Simulation summary

When MoO₁₀V₂W in P-4, #81 is calculated with r2SCAN+D3(BJ) (remark: not the ground state), the heat of formation is -2.36 eV/atom.
We ran DFT (PBEsol) on Hg3S2Se in P63mc and found that its heat of formation is -0.19 eV/atom.
We ran MACE-MPA-0 (machine-learned potential) on Ba3BeN2Se in P4/mmm and found that its heat of formation is -0.85 eV/atom.
When Mg2LaNbO6 in I4/m is calculated with DFT-LDA (remark: doubtful: it includes the strain energy of another functional's geometry), the heat of formation is -2.70 eV/atom.
When Ag₃BaLu₂ in P4/mmm, #123 is calculated with mBEEF, the heat of formation is -0.33 eV/atom.
When AgS₃Sb in Cmcm, #63 is calculated with mBEEF, the heat of formation is 0.01 eV/atom.
We ran DFT-LDA on B₂NP in I-42d, #122 and found that its heat of formation is -0.60 eV/atom.
We ran hybrid DFT (HSE06) on ordered Ga₀.₇₅Al₀.₂₅As in P3m1, #156 and found that its heat of formation is -0.50 eV/atom.
We ran DFT (r2SCAN) on Hg₃Pb₃Se₅Te in P3m1, #156 and found that its heat of formation is -0.32 eV/atom.
We ran r2SCAN-L on Hf₂InMg in Fm-3m, #225 and found that its heat of formation is 0.05 eV/atom.
We ran DFT (PBEsol) on ordered Sr₀.₂Ca₀.₈O in C2/m, #12 and found that its heat of formation is -2.98 eV/atom.
We ran hybrid DFT (HSE06) on CHf₂S MAX phase (remark: doubtful: it includes the strain energy of another functional's geometry) and found that its heat of formation is -1.47 eV/atom.
When AsRhS in P2₁3, #198 is calculated with PET-MAD-S 1.6 (machine-learned potential), the heat of formation is -0.75 eV/atom.
We ran r2SCAN+SOC on Al₂InMg₂Rh in C2/m, #12 and found that its heat of formation is -0.34 eV/atom.
When AgHSe in Aem2 is calculated with HSE06+D3(BJ) (remark: doubtful: it relaxed to a cell whose proportions differ from the given one's by over 8%), the heat of formation is 0.00 eV/atom.
We ran optB86b-vdW on Al₃AsS₃Sc in Immm, #71 (remark: doubtful: it includes the strain energy of another functional's geometry) and found that its heat of formation is -0.88 eV/atom.
When AuBa₂ in P-3m1, #164 is calculated with DFT (PBEsol), the heat of formation is -0.48 eV/atom.
When luzonite-type In₀.₂₅Ga₀.₇₅P is calculated with PET-OMat-S+D3(BJ) (machine-learned potential), the heat of formation is -0.33 eV/atom.
When Al₃Ru₄Si in Pmmm, #47 is calculated with SCAN+rVV10, the heat of formation is -0.87 eV/atom.
We ran DFT (PBEsol) on CsLaO₈Se₂ in P-3m1, #164 and found that its heat of formation is -1.61 eV/atom.
When Cd₃PbS₂Se₂ in C2, #5 is calculated with SevenNet-0+D3(BJ) (machine-learned potential), the heat of formation is -0.56 eV/atom.
We ran PBEsol+D3 on GeInKO₆Si in C2, #5 (remark: doubtful: it includes the strain energy of another functional's geometry) and found that its heat of formation is -2.11 eV/atom.
We ran WC on BaPdP in P63/mmc and found that its heat of formation is -1.05 eV/atom.
When As₄Ca₂HfZr in P2/m, #10 is calculated with LAK (remark: doubtful: it includes the strain energy of another functional's geometry), the heat of formation is -1.23 eV/atom.
We ran hybrid DFT (HSE06) on BaIn₅ in P6/mmm, #191 and found that its heat of formation is -0.31 eV/atom.
When GeHfIrLi in F-43m, #216 is calculated with PET-MAD-S 1.6+D3(BJ) (machine-learned potential), the heat of formation is -0.72 eV/atom.
When BrCl₂P in P1, #1 is calculated with HSE06+D3(BJ), the heat of formation is -0.72 eV/atom.
We ran DFT (PBEsol) on Al2Ge2O7 in C2/m and found that its heat of formation is -2.25 eV/atom.
We ran DFT (r2SCAN) on Au₆BSn₂ in Fm-3m, #225 and found that its heat of formation is 0.18 eV/atom.
When AlIn₃Mg₂Se₈ in R-3m, #166 is calculated with hybrid DFT (HSE06), the heat of formation is -0.90 eV/atom.
We ran hybrid DFT (HSE06) on ordered Hg₀.₈Cd₀.₂S in I-4m2, #119 (remark: doubtful: it includes the strain energy of another functional's geometry) and found that its heat of formation is -0.36 eV/atom.
We ran DFT (PBEsol) on KRbSe in P4/nmm, #129 and found that its heat of formation is -1.05 eV/atom.